Computed values

LAK run on cubic perovskite FeBiO3 (remark: not the ground state) finished: magnetization M = 0.00 μB/atom [experiment: FeBiO3 (perovskite): saturation moment per atom = 0.01 μB (in a saturating field, 5 K, weak ferromagnetism of canted antiferromagnet, epitaxial film, SQUID magnetometry)]